{"compound": "(101̄0)-oriented hexagonal Co₃Ti₂Ge surface", "space_group": "P6₃/mmc", "system": "4.2 Å thin film", "method": "SevenNet-0 (machine-learned potential)", "surface energy [J/m2]": 2.17}
{"compound": "orthorhombic In₄AgPd₃Ba₂", "space_group": "C222", "system": "Pb dopant on an In site (site 2 of 3), substituted fraction x = 1/12", "method": "DFT-r2SCAN", "substitution energy [eV]": 0.19}
{"compound": "(100)-oriented monoclinic ordered PdGe₀.₅Si₀.₅ surface", "space_group": "P2₁", "system": "4.9 Å thin film", "method": "DFT-PBEsol", "density of states within about 0.2 eV of the Fermi level [states/eV per atom]": 0.320}
{"compound": "(112̄0)-oriented trigonal BaSbAs surface", "space_group": "P3m1", "system": "9.6 Å thin film", "method": "DFT-PBEsol", "work function [eV]": 3.46}